crystal	symmetry	functional	result
Fe4WNb	F-43m, no. 216	r2SCAN	interband part of Im ε(ω) at a photon energy of 0.5 eV 84; interband part of Im ε(ω) at a photon energy of 0.75 eV 66; interband part of Im ε(ω) at a photon energy of 1 eV 54; interband part of Im ε(ω) at a photon energy of 1.25 eV 40; interband part of Im ε(ω) at a photon energy of 1.5 eV 31; interband part of Im ε(ω) at a photon energy of 2 eV 32
In2Zr4BN	P-3m1, no. 164	r2SCAN	interband part of Im ε(ω) at a photon energy of 3 eV 11; interband part of Im ε(ω) at a photon energy of 5 eV 11
Sn5BiSb4	I4/mmm	r2SCAN+rVV10	interband part of Im ε(ω) at a photon energy of 3 eV 4.7; interband part of Im ε(ω) at a photon energy of 5 eV 2.0
Al6Ga2Ag3	R-3m, no. 166	r2SCAN	interband part of Im ε(ω) at a photon energy of 3 eV 7.6; interband part of Im ε(ω) at a photon energy of 5 eV 2.5
LaRhCu	P-6m2	r2SCAN	interband part of Im ε(ω) at a photon energy of 3 eV 16; interband part of Im ε(ω) at a photon energy of 5 eV 6.4
PtCa3	Cmcm, no. 63	r2SCAN+rVV10	interband part of Im ε(ω) at a photon energy of 0.5 eV 68; interband part of Im ε(ω) at a photon energy of 0.75 eV 41; interband part of Im ε(ω) at a photon energy of 1 eV 34; interband part of Im ε(ω) at a photon energy of 1.25 eV 20; interband part of Im ε(ω) at a photon energy of 1.5 eV 14; interband part of Im ε(ω) at a photon energy of 2 eV 8.5
ZnTa2C	P6_3/mmc, no. 194	r2SCAN	interband part of Im ε(ω) at a photon energy of 3 eV 13; interband part of Im ε(ω) at a photon energy of 5 eV 8.0
Nb3InB2	P63/mmc	r2SCAN	interband part of Im ε(ω) at a photon energy of 3 eV 20; interband part of Im ε(ω) at a photon energy of 5 eV 12
Al4CuNiSr2	Amm2, no. 38	r2SCAN	interband part of Im ε(ω) at a photon energy of 0.5 eV 58; interband part of Im ε(ω) at a photon energy of 0.75 eV 45; interband part of Im ε(ω) at a photon energy of 1 eV 21; interband part of Im ε(ω) at a photon energy of 1.25 eV 15; interband part of Im ε(ω) at a photon energy of 1.5 eV 13; interband part of Im ε(ω) at a photon energy of 2 eV 10
BiInPd5	P4/mmm, no. 123	r2SCAN	interband part of Im ε(ω) at a photon energy of 0.5 eV 28; interband part of Im ε(ω) at a photon energy of 0.75 eV 75; interband part of Im ε(ω) at a photon energy of 1 eV 58; interband part of Im ε(ω) at a photon energy of 1.25 eV 47; interband part of Im ε(ω) at a photon energy of 1.5 eV 40; interband part of Im ε(ω) at a photon energy of 2 eV 21
AuAsTe2	P4/mmm, no. 123	r2SCAN+rVV10	interband part of Im ε(ω) at a photon energy of 0.5 eV 110; interband part of Im ε(ω) at a photon energy of 0.75 eV 80; interband part of Im ε(ω) at a photon energy of 1 eV 35; interband part of Im ε(ω) at a photon energy of 1.25 eV 19; interband part of Im ε(ω) at a photon energy of 1.5 eV 10; interband part of Im ε(ω) at a photon energy of 2 eV 18
ScY2Ca3Te6	C2/m, no. 12	r2SCAN+rVV10	interband part of Im ε(ω) at a photon energy of 0.5 eV 2.1; interband part of Im ε(ω) at a photon energy of 0.75 eV 1.2; interband part of Im ε(ω) at a photon energy of 1 eV 7.2; interband part of Im ε(ω) at a photon energy of 1.25 eV 4.0; interband part of Im ε(ω) at a photon energy of 1.5 eV 2.5; interband part of Im ε(ω) at a photon energy of 2 eV 1.7
InZn2Sr3	P4/mmm, no. 123	r2SCAN	interband part of Im ε(ω) at a photon energy of 3 eV 4.1; interband part of Im ε(ω) at a photon energy of 5 eV 4.7
MoTa3	P2_1/m, no. 11	r2SCAN	interband part of Im ε(ω) at a photon energy of 0.5 eV 112; interband part of Im ε(ω) at a photon energy of 0.75 eV 56; interband part of Im ε(ω) at a photon energy of 1 eV 40; interband part of Im ε(ω) at a photon energy of 1.25 eV 25; interband part of Im ε(ω) at a photon energy of 1.5 eV 17; interband part of Im ε(ω) at a photon energy of 2 eV 18
Pt3Pd2Ca	P6/mmm, no. 191	r2SCAN	interband part of Im ε(ω) at a photon energy of 3 eV 11; interband part of Im ε(ω) at a photon energy of 5 eV 4.9
In8MgCa2	P4/mmm, no. 123	r2SCAN	interband part of Im ε(ω) at a photon energy of 0.5 eV 128; interband part of Im ε(ω) at a photon energy of 0.75 eV 72; interband part of Im ε(ω) at a photon energy of 1 eV 58; interband part of Im ε(ω) at a photon energy of 1.25 eV 40; interband part of Im ε(ω) at a photon energy of 1.5 eV 28; interband part of Im ε(ω) at a photon energy of 2 eV 15
IrPdSb	P21/m	r2SCAN	interband part of Im ε(ω) at a photon energy of 3 eV 14; interband part of Im ε(ω) at a photon energy of 5 eV 7.6
NiMg4Sb	Immm, no. 71	r2SCAN	interband part of Im ε(ω) at a photon energy of 0.5 eV 31; interband part of Im ε(ω) at a photon energy of 0.75 eV 28; interband part of Im ε(ω) at a photon energy of 1 eV 29; interband part of Im ε(ω) at a photon energy of 1.25 eV 25; interband part of Im ε(ω) at a photon energy of 1.5 eV 28; interband part of Im ε(ω) at a photon energy of 2 eV 26
SnRhCa	P4/nmm, no. 129	r2SCAN	interband part of Im ε(ω) at a photon energy of 3 eV 9.6; interband part of Im ε(ω) at a photon energy of 5 eV 4.3
ZnMg11Ba	C2/m, no. 12	r2SCAN	interband part of Im ε(ω) at a photon energy of 0.5 eV 133; interband part of Im ε(ω) at a photon energy of 0.75 eV 81; interband part of Im ε(ω) at a photon energy of 1 eV 54; interband part of Im ε(ω) at a photon energy of 1.25 eV 50; interband part of Im ε(ω) at a photon energy of 1.5 eV 37; interband part of Im ε(ω) at a photon energy of 2 eV 16
SnAgMg6	P-6m2, no. 187	r2SCAN	interband part of Im ε(ω) at a photon energy of 3 eV 8.1; interband part of Im ε(ω) at a photon energy of 5 eV 1.4
Pt7Sc3Si4	C2/m, no. 12	r2SCAN	interband part of Im ε(ω) at a photon energy of 0.5 eV 43; interband part of Im ε(ω) at a photon energy of 0.75 eV 42; interband part of Im ε(ω) at a photon energy of 1 eV 32; interband part of Im ε(ω) at a photon energy of 1.25 eV 26; interband part of Im ε(ω) at a photon energy of 1.5 eV 21; interband part of Im ε(ω) at a photon energy of 2 eV 19
Ga2NiTi3	P4/mmm, no. 123	r2SCAN	interband part of Im ε(ω) at a photon energy of 0.5 eV 63; interband part of Im ε(ω) at a photon energy of 0.75 eV 37; interband part of Im ε(ω) at a photon energy of 1 eV 31; interband part of Im ε(ω) at a photon energy of 1.25 eV 24; interband part of Im ε(ω) at a photon energy of 1.5 eV 23; interband part of Im ε(ω) at a photon energy of 2 eV 18
Ag4CuMg3	I4/mmm, no. 139	r2SCAN	interband part of Im ε(ω) at a photon energy of 0.5 eV 46; interband part of Im ε(ω) at a photon energy of 0.75 eV 17; interband part of Im ε(ω) at a photon energy of 1 eV 6.3; interband part of Im ε(ω) at a photon energy of 1.25 eV 3.4; interband part of Im ε(ω) at a photon energy of 1.5 eV 2.3; interband part of Im ε(ω) at a photon energy of 2 eV 3.9
Mn2YSi2C	P4/mmm, no. 123	r2SCAN	interband part of Im ε(ω) at a photon energy of 0.5 eV 52; interband part of Im ε(ω) at a photon energy of 0.75 eV 43; interband part of Im ε(ω) at a photon energy of 1 eV 31; interband part of Im ε(ω) at a photon energy of 1.25 eV 26; interband part of Im ε(ω) at a photon energy of 1.5 eV 22; interband part of Im ε(ω) at a photon energy of 2 eV 17
SnGaRhNiLa	P4/nmm, no. 129	r2SCAN	interband part of Im ε(ω) at a photon energy of 0.5 eV 63; interband part of Im ε(ω) at a photon energy of 0.75 eV 42; interband part of Im ε(ω) at a photon energy of 1 eV 21; interband part of Im ε(ω) at a photon energy of 1.25 eV 19; interband part of Im ε(ω) at a photon energy of 1.5 eV 18; interband part of Im ε(ω) at a photon energy of 2 eV 17
La3SbSe2	Immm, no. 71	r2SCAN+rVV10	interband part of Im ε(ω) at a photon energy of 3 eV 5.5; interband part of Im ε(ω) at a photon energy of 5 eV 6.9
full-Heusler Ga2IrLi	-	r2SCAN	interband part of Im ε(ω) at a photon energy of 0.5 eV 37; interband part of Im ε(ω) at a photon energy of 0.75 eV 27; interband part of Im ε(ω) at a photon energy of 1 eV 17; interband part of Im ε(ω) at a photon energy of 1.25 eV 9.3; interband part of Im ε(ω) at a photon energy of 1.5 eV 5.8; interband part of Im ε(ω) at a photon energy of 2 eV 4.5
ZnCaSi2	Cmcm, no. 63	r2SCAN	interband part of Im ε(ω) at a photon energy of 3 eV 17; interband part of Im ε(ω) at a photon energy of 5 eV 8.1
RuMnScSi2	I-4m2, no. 119	r2SCAN	interband part of Im ε(ω) at a photon energy of 3 eV 14; interband part of Im ε(ω) at a photon energy of 5 eV 8.8
Zr2V3Co	R-3m	r2SCAN	interband part of Im ε(ω) at a photon energy of 3 eV 21; interband part of Im ε(ω) at a photon energy of 5 eV 11
Fe3Ti2Ge	P6_3/mmc, no. 194	r2SCAN	interband part of Im ε(ω) at a photon energy of 3 eV 18; interband part of Im ε(ω) at a photon energy of 5 eV 6.3